Simulation summary

Within r2SCAN, Ca11Re4O24 (space group I4_1) is found to have a mean Bader charge (Ca) of 1.61 e, a mean Bader charge (Re) of 2.97 e and a mean Bader charge (O) of -1.23 e. CrMn3Ni12 (space group P4/mmm) was studied in r2SCAN, where its mean Bader charge (Cr) equals 0.85 e, its mean Bader charge (Mn) equals 0.68 e and its mean Bader charge (Ni) equals -0.24 e. Within r2SCAN, K2CaMgH6 (space group Fm-3m) is found to have a mean Bader charge (K) of 0.80 e, a mean Bader charge (Ca) of 1.48 e, a mean Bader charge (Mg) of 1.67 e and a mean Bader charge (H) of -0.79 e. MgPd2 (space group Pnma) was studied in r2SCAN, where its mean Bader charge (Mg) equals 1.60 e and its mean Bader charge (Pd) equals -0.80 e. Within r2SCAN, TaMnIrPt (space group Pmmm) is found to have a mean Bader charge (Ta) of 1.50 e, a mean Bader charge (Mn) of 0.68 e, a mean Bader charge (Ir) of -1.05 e and a mean Bader charge (Pt) of -1.12 e. Within r2SCAN, YScAu2Ga2 (space group P-3m1) is found to have a mean Bader charge (Y) of 1.80 e, a mean Bader charge (Sc) of 1.61 e, a mean Bader charge (Au) of -1.62 e and a mean Bader charge (Ga) of -0.09 e. Within r2SCAN+rVV10, Rb3Sc2PuS6 (space group C2/m) is found to have a mean Bader charge (Rb) of 0.79 e, a mean Bader charge (Sc) of 1.89 e, a mean Bader charge (Pu) of 1.83 e and a mean Bader charge (S) of -1.33 e. C6H3ClF3NO (space group P2_1/c) was studied in r2SCAN+rVV10, where its mean Bader charge (C) equals 0.67 e, its mean Bader charge (H) equals 0.27 e, its mean Bader charge (O) equals -1.25 e, its mean Bader charge (N) equals -1.34 e, its mean Bader charge (Cl) equals -0.21 e and its mean Bader charge (F) equals -0.67 e. Within r2SCAN, kusachiite (Bi2CuO4) is found to have a mean Bader charge (Bi) of 1.87 e, a mean Bader charge (Cu) of 1.10 e and a mean Bader charge (O) of -1.21 e. Within r2SCAN, Sr8AuGa2 (space group C2/m) is found to have a mean Bader charge (Sr) of 1.05 e, a mean Bader charge (Au) of -2.87 e and a mean Bader charge (Ga) of -2.78 e. YHfRu2 (space group P4/mmm) was studied in r2SCAN, where its mean Bader charge (Y) equals 1.52 e, its mean Bader charge (Hf) equals 1.48 e and its mean Bader charge (Ru) equals -1.50 e. RbLiGa2Cl8 (space group R-3) was studied in r2SCAN+rVV10, where its mean Bader charge (Rb) equals 0.89 e, its mean Bader charge (Li) equals 0.92 e, its mean Bader charge (Ga) equals 1.65 e and its mean Bader charge (Cl) equals -0.64 e. Ca3FeN3 (space group Cmcm) was studied in r2SCAN, where its mean Bader charge (Ca) equals 1.43 e, its mean Bader charge (Fe) equals 0.79 e and its mean Bader charge (N) equals -1.70 e. ScTe3 (space group Cmcm) was studied in r2SCAN+rVV10, where its mean Bader charge (Sc) equals 1.65 e and its mean Bader charge (Te) equals -0.55 e. Tl3NpSn2S6 (space group C2/m) was studied in r2SCAN+rVV10, where its mean Bader charge (Tl) equals 0.59 e, its mean Bader charge (Np) equals 1.98 e, its mean Bader charge (Sn) equals 1.21 e and its mean Bader charge (S) equals -1.03 e. Within r2SCAN, Cu6Au5Sb (space group Immm) is found to have a mean Bader charge (Cu) of 0.32 e, a mean Bader charge (Au) of -0.42 e and a mean Bader charge (Sb) of 0.19 e.